1. Fe2CoNi (I-4m2), -2.4% uniaxial strain along [110]: PET-OMat-S (machine-learned potential) strain energy Es 5.023 meV/atom, uniaxial stress (+ tensile, − compressive) -6.063 GPa
2. Hf4S5TeSe2 (Cm, No. 8): optB88-vdW theoretical minimum direct energy gap 0.170 eV
3. 2H-SiC (P6_3mc, No. 186), hexagonal wurtzite as starting point: DFT-r2SCAN (remark: doubtful: it includes the strain energy of another functional's geometry) total energy with respect to the R3m structure 3.99 meV/atom
4. zinc-blende AlAs (F-43m, No. 216): DFT-r2SCAN unit cell dimension a 5.677 angstrom, D_calc 3.700 g/cm³, mean nearest-neighbour distance 2.458 angstrom [experiment: a = 5.661 Å (zincblende, 298 K), density = 3.76 g/cm³ (cubic, 300 K)]